DFT results

Q: What does PET-OMAD-S (machine-learned potential) give for CdHg5S3Se3 (Cm, #8)?
A: The transverse speed of sound in a polycrystal is 1.370 km/s and the elastic Debye temperature is 153.6 K.

Task: estimate the PBEsol result for TiIr5 (Cmmm, #65).
Answer: formation energy -0.5 eV/atom

Q: What does SevenNet-l3i5 (machine-learned potential) give for BaI4 (P-1, #2)?
A: The bulk modulus is 9 GPa.

Task: estimate the optPBE-vdW result for SrRh2Sn2 (P4/nmm, #129).
Answer: density of states within about 0.2 eV of the Fermi level 0.570 states/eV per atom

Task: estimate the PBEsol result for a (0001) slab of NbNi3 (≈13-Å-thick layer).
Answer: density of states within about 0.2 eV of the Fermi level 0.503 states/eV per atom

Q: What does r2SCAN give for V3Cr (Immm, #71)?
A: The density of states within about 0.2 eV of the Fermi level is 1.175 states/eV per atom and the mean Fermi velocity is 3.375 10⁵ m/s.

Task: estimate the r2SCAN result for TiPdGe (P63mc, #186).
Answer: lattice constant a 4.190 Å, lattice constant c 6.313 Å, density 7.853 g/cm³, mean distance to the nearest neighbour 2.555 Å and shortest distance between two atoms 2.498 Å

Task: estimate the optB88-vdW result for a (001) slab of LaPtGa2 (~9 Å thick, indexed on the ordered crystal's axes).
Answer: work function 4.1 eV

Q: What does vdW-DF2 give for the I_{Te} defect (2-fold site) in Al5Sb3Te3 (Pm, #6) (1 out of 9) (remark: doubtful: it includes the strain energy of another functional's geometry)?
A: The substitution energy is 0.1 eV.

Task: estimate the optB86b-vdW result for Ti2Ir13Rh (Amm2, #38) (large pair separation).
Answer: density of states within about 0.4 eV of the Fermi level 0.790 states/eV per atom

Q: What does PBEsol give for the (110) surface of Ti3Te4 (C2/m) (7.1 Å film)?
A: The surface energy is 0.8 J/m2.

Task: estimate the PET-OMAD-S (machine-learned potential) result for Pd2AuSi4 (R-3m).
Answer: elastic constant C44 26.73 GPa, Poisson's ratio (Hill average) 0.405, longitudinal speed of sound in a polycrystal 4.825 km/s, transverse speed of sound in a polycrystal 1.929 km/s and elastic Debye temperature 257.6 K

Q: What does MACE-MPA-0 (machine-learned potential) give for the (11-20) face of CaCuSb (P63/mmc, #194) (6.6 Å thick film)?
A: The surface energy is 0.8 J/m2.

Q: What does HSE06+D3(BJ) give for the Se_{P} defect in Zr5P2S4 (R-3m, #166) (1 out of 6)?
A: The density of states within about 0.4 eV of the Fermi level is 0.281 states/eV per atom.

Q: What does r²SCAN+SOC give for the (1 0 0) face of Sc2Pd2Sn (P4/mbm, #127) (15.0 Å thick film)?
A: The density of states within about 0.2 eV of the Fermi level is 0.479 states/eV per atom.

Q: What does AM05 give for a neutral Sn vacancy (site 1 of 2) in β-LiSn (I41/amd) (24-atom cell, Li-rich) (remark: doubtful: it includes the strain energy of another functional's geometry)?
A: The formation energy is 0.4 eV.